Calculated properties

DyNiGa4 [Cmcm] | r2SCAN | L*: 82 | color coordinate a*: 1 | b* value: 0.00 | CIELAB chroma C*: 1
AuBaGe3Sr [Fmmm] | r2SCAN | L*: 73 | color coordinate a*: -1 | b* value: 5 | CIELAB chroma C*: 5
Ti2Pt4Zn3 [C2/m] | r2SCAN | L*: 78 | color coordinate a*: -1 | b* value: 2 | CIELAB chroma C*: 3
Ca2Ir12Si7 [P-6] | r2SCAN | L*: 77 | color coordinate a*: -1 | b* value: 2 | CIELAB chroma C*: 2
Al5Ru6Sc [Immm] | r2SCAN | L*: 65 | color coordinate a*: 13 | b* value: -4 | CIELAB chroma C*: 13
O1-LiS2Ti | r2SCAN | L*: 56 | color coordinate a*: -6 | b* value: -8 | CIELAB chroma C*: 10
AmCe4N5 [I4/mmm] | r2SCAN | L*: 61 | color coordinate a*: -1 | b* value: -4 | CIELAB chroma C*: 4
F12Pb4Rb3 [Im-3] | r2SCAN | L*: 21 | color coordinate a*: -2 | b* value: -10 | CIELAB chroma C*: 10
Ca2Pd4Ga5 [Fmmm] | r2SCAN | L*: 78 | color coordinate a*: 2 | b* value: 6 | CIELAB chroma C*: 7
Mn [I4/mmm] | r2SCAN | L*: 66 | color coordinate a*: -4 | b* value: 6 | CIELAB chroma C*: 7
Bi2GaSn [P4/mmm] | r2SCAN+rVV10 | L*: 91 | color coordinate a*: 0.00 | b* value: 0.00 | CIELAB chroma C*: 0.00
Ca3HfPt4 [P4/mmm] | r2SCAN | L*: 85 | color coordinate a*: 0.00 | b* value: 15 | CIELAB chroma C*: 15
Pd2Sc7SeTe [Imm2] | r2SCAN | L*: 70 | color coordinate a*: 4 | b* value: 7 | CIELAB chroma C*: 8
BiSb [Imm2] | r2SCAN+rVV10 | L*: 92 | color coordinate a*: -1 | b* value: -1 | CIELAB chroma C*: 1
Al4La3Rh2 [C2/m] | r2SCAN | L*: 78 | color coordinate a*: 1 | b* value: 4 | CIELAB chroma C*: 4
NbZnAl [Amm2] | r2SCAN | L*: 79 | color coordinate a*: -2 | b* value: 4 | CIELAB chroma C*: 4
AsMgPd3 [C2/m] | r2SCAN | L*: 81 | color coordinate a*: 1 | b* value: 3 | CIELAB chroma C*: 3
Al5AuLaPt [Imm2] | r2SCAN | L*: 81 | color coordinate a*: 0.00 | b* value: -2 | CIELAB chroma C*: 2
Cd3Cs2F12Y [R-3m] | r2SCAN | L*: 18 | color coordinate a*: 9 | b* value: 6 | CIELAB chroma C*: 11
Al3Ta [Pmmn] | r2SCAN | L*: 79 | color coordinate a*: 0.00 | b* value: -1 | CIELAB chroma C*: 1
Au6CaSr [Pm-3] | r2SCAN | L*: 70 | color coordinate a*: 4 | b* value: -4 | CIELAB chroma C*: 6
La5N5Y [C2/m] | r2SCAN | L*: 54 | color coordinate a*: -3 | b* value: -7 | CIELAB chroma C*: 8
Sc3NiRu2Ga3 [P-62m] | r2SCAN | L*: 78 | color coordinate a*: -2 | b* value: -1 | CIELAB chroma C*: 2
Ga4Pd8Sr [I4/mmm] | r2SCAN | L*: 79 | color coordinate a*: 0.00 | b* value: 2 | CIELAB chroma C*: 2
Ni4PdW [F-43m] | r2SCAN | L*: 86 | color coordinate a*: -7 | b* value: 7 | CIELAB chroma C*: 10
Ba2In4IrRh [Amm2] | r2SCAN | L*: 76 | color coordinate a*: 4 | b* value: 5 | CIELAB chroma C*: 6
AuHfNiRh [Pmmm] | r2SCAN | L*: 82 | color coordinate a*: 0.00 | b* value: 0.00 | CIELAB chroma C*: 1
MgIn4Bi [Cmcm] | r2SCAN | L*: 93 | color coordinate a*: 0.00 | b* value: 0.00 | CIELAB chroma C*: 1
Ge2In3NiSr3 [P-62m] | r2SCAN | L*: 79 | color coordinate a*: 1 | b* value: 6 | CIELAB chroma C*: 6
B2CLa2Ru2 [C2/m] | r2SCAN | L*: 71 | color coordinate a*: 0.00 | b* value: -2 | CIELAB chroma C*: 2
Ba2MgPd3Sn4 [P-4m2] | r2SCAN | L*: 78 | color coordinate a*: 0.00 | b* value: 27 | CIELAB chroma C*: 27
Fe4P12Zr [Im-3] | r2SCAN | L*: 73 | color coordinate a*: 0.00 | b* value: -1 | CIELAB chroma C*: 1